With MS0, we obtain for FeNb2S6 [Cm, #8] (ε_[010] = -0.8%, uniaxial) (remark: doubtful) an effective mass of electrons of 0.51 m_0.
Calculations on Sr2NiWO6 [I4/m, #87] with vdW-DF-cx (remark: doubtful) yield an effective mass of electrons of 0.71 m_0.
Calculations on CsKSeF6 [P312, #149] with PBEsol+D3(BJ) yield an effective mass of electrons of 2.63 m_0.
With HLE17, we obtain for ZrP2O6H2 [P-3m1, #164] (remark: doubtful) an effective mass of electrons of 1.58 m_0.